Simulation summary

Co2Fe (C2/c) | DFT-PBEsol | minimum optical phonon frequency ω_min at the Γ point (imaginary modes negative) 94.21 cm-1
TiV2Sb (P42/mmc) | PBEsol+DMFT | long-time d-shell moment in the paramagnet (maximum over sites) 0.419 μ_B | maximum instantaneous local moment of a d shell 1.978 μ_B | quasiparticle mass enhancement 1/Z 1.370
CsBaN3O6 (R3), on the lattice of CsCaN3O6 | r²SCAN+D4 | ε_s 5.9
TiSi (P4/mmm), on the lattice of TiAl | DFT-PBEsol | mean magnitude of the group velocity on the Fermi surface 4.415 10⁵ m/s